a single W adatom on Si(100)-(2×1):Cl (1 Cl per Si dimer atom) (incl. any reaction with the surface) was studied in GGA-PBEsol (remark: the same calculation in r2SCAN+rVV10 missed its lab check; an atom lies within the surface; it reacts with the surface, and a lower structure may well be missing), where its binding energy against the free atom (positive if bound) equals 6.31 eV.